{"compound": "In-Zn-O in the amorphous phase (In:Zn at. ratio 1:5)", "system": "Zn atom (bonded to 4 O; 3.90 Å from the defect) at interstitial H (charge -1; as a hydroxyl; nearest metals Zn at 2.3 Å, Zn at 2.5 Å, Zn at 2.5 Å, Zn at 2.5 Å and In at 2.8 Å)", "method": "r²SCAN", "remark": "not checked against measurements; a learned potential made the glass; it may ionize in a larger cell; metals trap two of the electrons, and in HSE06 such forms are almost never as stable as charge +1; includes a lasting rearrangement of the glass; without the cell's charged background, about 0.2 eV higher per unit of positive charge; with the core hole its sign may differ", "initial-state chemical shift of the Zn 1s binding energy from its mean in the defect-free film [eV]": -0.28, "defect-induced initial-state shift in the Zn 1s binding energy of the same atom [eV]": -0.11}
{"compound": "amorphous Ga-Zn oxide (Ga:Zn = 1:5)", "system": "Zn atom (with a share of the trapped electrons; neighbours O at 1.95, 1.97 and 2.06 Å; nearest metal Zn at 2.52 Å; 4.14 Å from the defect) at interstitial H (charge -1; as a hydroxyl; nearest metals Zn at 2.3 Å, Zn at 2.4 Å, Zn at 2.6 Å, Ga at 2.6 Å and Zn at 2.6 Å)", "method": "r²SCAN", "remark": "not checked against measurements; a learned potential made the glass; metals trap two of the electrons, and in HSE06 such forms are almost never as stable as charge +1; includes a lasting rearrangement of the glass; without the cell's charged background, about 0.2 eV higher per unit of positive charge; with the core hole its sign may differ", "initial-state chemical shift of the Zn 1s binding energy from its mean in the defect-free film [eV]": 0.95, "defect-induced initial-state shift in the Zn 1s binding energy of the same atom [eV]": 1.15}
{"compound": "Ga-Zn-O in the amorphous phase (Ga:Zn at. ratio 1:1)", "system": "Zn atom (bonded to 4 O; 3.77 Å from the defect) at an O vacancy (charge +2; the missing O was bonded to 2 Ga and 2 Zn; nearest metals Ga at 1.9 Å, Zn at 2.2 Å, Zn at 2.3 Å, Ga at 3.3 Å and Zn at 3.6 Å)", "method": "r²SCAN", "remark": "not checked against measurements; a learned potential made the glass; includes a lasting rearrangement of the glass; without the cell's charged background, about 0.2 eV higher per unit of positive charge; with the core hole its sign may differ", "initial-state chemical shift of the Zn 1s binding energy from its mean in the defect-free film [eV]": 0.12, "defect-induced initial-state shift in the Zn 1s binding energy of the same atom [eV]": 0.23}